Computed values

Pb2TiSnO6 (space group Pmm2, orthorhombic) by PW91 (remark: doubtful: it includes the strain energy of another functional's geometry) => formation energy -1.9 eV per atom
CaZnMnO4 (space group I4mm, tetragonal) by PBEsol => formation energy -1.9 eV per atom
cubic barium titanate (space group Pm-3m, cubic) by PBEsol => formation energy -3.2 eV per atom; vs experiment: BaTiO3 (P4mm): formation enthalpy -1659.8 kJ/mol, or -3.4405 eV/atom (298 K)
PbSiCSn (space group P3m1, trigonal) by rev-vdW-DF2 => formation energy 0.3 eV per atom
Ca2ZrTiO6 (space group I4/m, tetragonal) by PBEsol => formation energy -3.3 eV per atom
TiTa2NbCo8 (space group R3m, rhombohedral) by r²SCAN (remark: doubtful) => formation energy -0.1 eV per atom
SnSc2Te4 (space group I-4m2, tetragonal) by r²SCAN => formation energy -1.0 eV per atom
TiVMoC2 (space group R3m, rhombohedral) by WC (remark: doubtful: it includes the strain energy of another functional's geometry) => formation energy -0.5 eV per atom
CsGaSeTe (space group Pmm2, orthorhombic) by PBE => formation energy -0.6 eV per atom
Ba2CaPb3O9 (space group P-3m1, trigonal) by PBEsol => formation energy -1.7 eV per atom
In2NAs (space group P3m1, trigonal) by PET-MAD-S 1.6 (machine-learned potential) => formation energy 0.0 eV per atom
HfTiSn2S8 (space group C2/m) by PBE => formation energy -0.8 eV per atom
Rb4Pd3Ni3S8 (space group C2, monoclinic) by PBE => formation energy -0.7 eV per atom
Fe3CoB2 (space group Fmm2, orthorhombic) by PET-OMat-S (machine-learned potential) => formation energy -0.3 eV per atom
gallium selenide (GaSe), 2D sheet by r²SCAN => formation energy -0.7 eV per atom
sodium tetrachloroindate (NaInCl4) (space group P3m1, trigonal) by LDA => formation energy -1.3 eV per atom
Ru4Rh2CoCuAl8 (space group Cmmm) by PBEsol => formation energy -0.7 eV per atom
Sr4Mg3NiF16 (space group Cm, monoclinic) by PBE+U => formation energy -3.8 eV per atom
MgVPCl (space group P4/mmm, tetragonal) by PBEsol (remark: doubtful: it includes the strain energy of another functional's geometry) => formation energy -0.5 eV per atom
Zn3S2Se (space group Cm, monoclinic) by r²SCAN => formation energy -0.9 eV per atom
PbMgCdSn2S5 (space group Amm2) by PET-MAD-S 1.6 (machine-learned potential) => formation energy -0.8 eV per atom
palladium diarsenide (PdAs2) (space group C2/c, monoclinic) by rVV10 (remark: doubtful: it includes the strain energy of another functional's geometry) => formation energy -0.2 eV per atom
Hg3PbTe4 (space group Cm) by PBE (remark: doubtful: it includes the strain energy of another functional's geometry) => formation energy -0.2 eV per atom
BaSrZrTiO6 (space group F-43m) by PBE (remark: doubtful: it includes the strain energy of another functional's geometry) => formation energy -3.2 eV per atom